Calculated properties

We ran r²SCAN on a germanium dopant on a vanadium site in zircon LuVO4 (1 in 6) and found that its unit-cell edge length a is 7.012 Å, its lattice constant c is 6.240 Å, its average nearest-neighbor distance at the 4-coordinate dopant site is 1.746 Å and its volume change per atom is 0.288 %.

When a barium dopant on a strontium site in SrZnF4 (C2/c) (1 in 4) is calculated with PBEsol, the unit-cell edge length a is 7.774 Å, the b lattice parameter is 11.81 Å, the lattice constant c is 5.499 Å and the average nearest-neighbor distance at the 8-coordinate dopant site is 2.611 Å.

When an indium dopant on a zinc site (site 3 of 3) in ordered Mg0.25Zn0.75Cu (P4/mmm) (1 in 12) is calculated with r²SCAN, the unit-cell edge length a is 4.176 Å, the lattice constant c is 6.089 Å, the average nearest-neighbor distance at the 8-coordinate dopant site is 2.637 Å and the volume change per atom is 1.987 %.

We ran r²SCAN on Sn substituting for Sb in half-Heusler MgPdSb (F-43m) (12.5% Sn) and found that its unit-cell edge length a is 6.295 Å, its average nearest-neighbor distance at the 4-coordinate dopant site is 2.731 Å and its volume change per atom is 0.001 %.

When a lead dopant on a tin site (site 2 of 4) in HfSn4S2Se8 (P3m1) (1 in 12) is calculated with r²SCAN+rVV10, the unit-cell edge length a is 3.788 Å, the lattice constant c is 30.81 Å, the average nearest-neighbor distance at the 6-coordinate dopant site is 2.782 Å and the volume change per atom is 0.379 %.

When ZrGeSeTe3 (Cmc21) is calculated with r²SCAN+D3(BJ), the unit-cell edge length a is 3.949 Å, the b lattice parameter is 16.88 Å and the lattice constant c is 10.50 Å.

When Mn substituting for Zr (next to 4 Hf and 8 Zr) in MgHfZr6 (P4/mmm) (1 in 24) is calculated with r²SCAN, the unit-cell edge length a is 4.489 Å, the lattice constant c is 8.985 Å, the average nearest-neighbor distance at the 12-coordinate dopant site is 3.123 Å and the volume change per atom is -1.132 %.

When a cesium dopant on a rubidium site (4-fold site) in Rb2PdO2 (Cmc21) (1 in 12) is calculated with HSE06, the unit-cell edge length a is 3.190 Å, the b lattice parameter is 11.50 Å, the lattice constant c is 10.18 Å, the average nearest-neighbor distance at the 4-coordinate dopant site is 2.889 Å and the volume change per atom is 1.233 %.

We ran r²SCAN on Ba4N2FBr (R-3m) and found that its unit-cell edge length a is 4.067 Å and its lattice constant c is 43.59 Å.

When an antimony dopant on a sulfur site (site 4 of 5) in 15R-ZnS (R3m) (6.67% Sb) is calculated with PBEsol, the unit-cell edge length a is 3.806 Å, the lattice constant c is 47.23 Å, the average nearest-neighbor distance at the 4-coordinate dopant site is 2.545 Å and the volume change per atom is 2.660 %.

When Au3In3Sb (R-3) is calculated with PBEsol, the unit-cell edge length a is 8.305 Å and the lattice constant c is 16.81 Å.

We ran r²SCAN on Ga2Al5P5As2 (Cm) and found that its unit-cell edge length a is 17.03 Å, its b lattice parameter is 3.913 Å, its lattice constant c is 9.574 Å and its lattice angle β of the conventional cell is 111.9 degrees.

We ran r²SCAN on RhCu2In (P4/mmm) and found that its unit-cell edge length a is 3.793 Å and its lattice constant c is 3.946 Å.

When GaAl5As6 (P2) is calculated with r²SCAN, the unit-cell edge length a is 5.675 Å, the b lattice parameter is 5.675 Å and the lattice constant c is 8.974 Å.

When ordered Ga0.5Al0.5P0.25As0.75 (Cm) is calculated with r²SCAN, the unit-cell edge length a is 11.23 Å, the b lattice parameter is 7.951 Å and the lattice constant c is 9.733 Å.

We ran r²SCAN on Hf3Si2 (P4/mbm) and found that its unit-cell edge length a is 7.005 Å and its lattice constant c is 3.655 Å. In experiments on Hf3Si2 (P4/mbm), a = 7, c = 3.671 Å (U3Si2 type).

When VMo7 (P4/mmm) is calculated with r²SCAN, the unit-cell edge length a is 4.424 Å and the lattice constant c is 6.261 Å.

We ran r²SCAN on Ti substituting for Ca (17-fold site) in CaSi3 (I4/mmm) (1 in 16) and found that its unit-cell edge length a is 7.171 Å, its lattice constant c is 11.33 Å, its average nearest-neighbor distance at the 17-coordinate dopant site is 3.300 Å and its volume change per atom is -1.757 %.

When Ge substituting for Si in Sc3SiC (Pm-3m) (1 in 7) is calculated with r²SCAN, the unit-cell edge length a is 4.421 Å, the average nearest-neighbor distance at the 12-coordinate dopant site is 3.137 Å and the volume change per atom is 0.142 %.

When Ca2IrInN (P4/mmm) is calculated with r²SCAN, the unit-cell edge length a is 5.119 Å and the lattice constant c is 3.798 Å.

We ran r²SCAN on Cd substituting for Ag (next to 6 Ag and 3 Se) in CsAg3Se2 (C2/m) (1 in 18) and found that its unit-cell edge length a is 16.73 Å, its b lattice parameter is 4.406 Å, its lattice constant c is 9.351 Å, its average nearest-neighbor distance at the 9-coordinate dopant site is 2.937 Å and its volume change per atom is 0.622 %.

When a (101) film of CaCoSb2 (about 8 Å thick (on the ordered crystal's own axes)) is calculated with PBEsol, the unit-cell edge length a is 4.261 Å, the b lattice parameter is 10.70 Å, the average distance from each atom to its closest neighbor is 2.673 Å and the vertical distance between the top and bottom atoms is 6.814 Å.

When PbAl2ZrO6 (P-3m1) is calculated with HSE06, the unit-cell edge length a is 3.463 Å, the lattice constant c is 11.73 Å, the ρ is 6.115 g/cm3, the average distance from each atom to its closest neighbor is 1.925 Å and the minimum distance between any two atoms is 1.691 Å.

We ran r²SCAN on an arsenic dopant on a phosphorus site (site 1 of 2) in In2Al2NP3 (Pmm2) (1 in 12) and found that its unit-cell edge length a is 3.898 Å, its b lattice parameter is 7.686 Å, its lattice constant c is 5.366 Å, its average nearest-neighbor distance at the 4-coordinate dopant site is 2.492 Å and its volume change per atom is 0.678 %.

When a gallium dopant on an indium site (site 3 of 3) in In3Se2S (C2/m) (1 in 18) is calculated with r²SCAN+D3(BJ), the unit-cell edge length a is 11.55 Å, the b lattice parameter is 4.028 Å, the lattice constant c is 14.18 Å, the average nearest-neighbor distance at the 4-coordinate dopant site is 2.537 Å and the volume change per atom is -0.565 %.

When Zr3RuRh2 (P-3m1) is calculated with r²SCAN, the unit-cell edge length a is 4.634 Å, the lattice constant c is 5.655 Å, the ρ is 9.166 g/cm3, the average distance from each atom to its closest neighbor is 2.827 Å and the minimum distance between any two atoms is 2.827 Å.

We ran PBEsol on an aluminum dopant on a cobalt site in Co2FeSi (Fm-3m) (1 in 16) and found that its unit-cell edge length a is 5.570 Å, its average nearest-neighbor distance at the 8-coordinate dopant site is 2.486 Å and its volume change per atom is 1.069 %.

We ran r²SCAN on Ag4Al3 (R-3m) and found that its unit-cell edge length a is 2.906 Å, its lattice constant c is 47.86 Å, its ρ is 7.293 g/cm3, its average distance from each atom to its closest neighbor is 2.800 Å and its minimum distance between any two atoms is 2.753 Å.

We ran r²SCAN on Nb3V8Mo (P3m1) and found that its unit-cell edge length a is 5.051 Å and its lattice constant c is 8.059 Å.

When a zinc dopant on an indium site (site 3 of 8) in ordered InTe0.25Se0.375S0.375 (Pm) (1 in 16) is calculated with r²SCAN+D3(BJ), the unit-cell edge length a is 6.984 Å, the b lattice parameter is 4.050 Å, the lattice constant c is 16.79 Å, the average nearest-neighbor distance at the 4-coordinate dopant site is 2.518 Å and the volume change per atom is -1.931 %.

When a bromine dopant on a sulfur site in HfTaS2Se2 (C2/m) (1 in 12) is calculated with r²SCAN+D3(BJ), the unit-cell edge length a is 13.63 Å, the b lattice parameter is 3.547 Å, the lattice constant c is 6.185 Å, the average nearest-neighbor distance at the 3-coordinate dopant site is 2.837 Å and the volume change per atom is 1.101 %.

We ran r²SCAN on Mn substituting for Mg (next to 12 Cu and 4 Mg) in SrMg3Cu8 (P3m1) (1 in 9) and found that its unit-cell edge length a is 5.012 Å, its lattice constant c is 8.401 Å, its average nearest-neighbor distance at the 16-coordinate dopant site is 2.909 Å and its volume change per atom is -0.515 %.